Computed values

We ran r²SCAN+rVV10 on the reaction Al-N + NH3 → Al-NH2 + H-N of one molecule with one Al-N bond in amorphous-phase AlN (for a single typical 1.84 Å bond, target Al 4-fold coordinated by N, leaving N 4-fold by Al at 85°, 126° and 129° to the bond) (remark: a learned potential made the glass; other bonds change too; includes a lasting rearrangement of the glass) and found that its zero-point correction ΔE_ZPE for the intact molecule adjacent to the bond before reaction (vs. isolated molecule and pristine glass) is 0.16 eV.

We ran r²SCAN+rVV10 on the reaction Si-CH3 + H2O → Si-OH + CH4 of one molecule with one Si-CH3 bond in organosilicate glass (SiCOH) with CH3/Si = 1/3 (Si30C10O55H30 model) (one site picked for a low-lying product, d(Si–C) = 1.83 Å, attacked Si bound to 3 O + 1 C, leaving C to 3 H + 1 Si, ∠Si–C–X = 109°, 112°, 113°) (remark: the glass is a bond-switching model) and found that its zero-point correction ΔE_ZPE for the intact molecule adjacent to the bond before reaction (vs. isolated molecule and pristine glass) is 0.11 eV, its ZPE correction to the barrier measured from the separated reactants (free gas and empty glass) is -0.04 eV and its change in zero-point energy on reaction, from the free gas and the empty glass to the reacted glass and the free by-product is 0.02 eV.

When the reaction Si-H + NH3 → Si-NH2 + H2 of one molecule with one Si-H bond in a-SiC:H (42 at.% H, Si40C44H60) (cleavage of one 1.5 Å bond chosen for a low-lying product, between an attacked Si bonded to 1 H and 3 C and a leaving H bonded to 1 Si) is calculated with r²SCAN+rVV10 (remark: the glass is a bond-switching model; other bonds change too), the zero-point correction ΔE_ZPE for the intact molecule adjacent to the bond before reaction (vs. isolated molecule and pristine glass) is 0.14 eV and the ZPE correction to the barrier measured from the separated reactants (free gas and empty glass) is -0.01 eV.

We ran r²SCAN+rVV10 on the reaction Si-O + NH3 → Si-NH2 + H-O of one molecule with one Si-O bond in amorphous-phase SiO2 (site selected as typical, Si–O distance 1.63 Å, first shell of 4 O for the attacked Si and 2 Si for the leaving O, Si–O–Si = 125°) (remark: a learned potential made the glass) and found that its zero-point correction ΔE_ZPE for the intact molecule adjacent to the bond before reaction (vs. isolated molecule and pristine glass) is 0.07 eV.